Computed values

According to r2SCAN+rVV10, a (10-10) slab of La3Pt2NiIn3 (P-62m) (6.6 Å film) has a surface formation energy of 1.4 J m⁻².